triclinic Si3GeN4O2 (space group P1) was studied in DFT (PBEsol), where its excess enthalpy over a mechanical mixture of Cmc21 Ge2N2O and Cmc21 Si2N2O equals 1.684 meV per atom.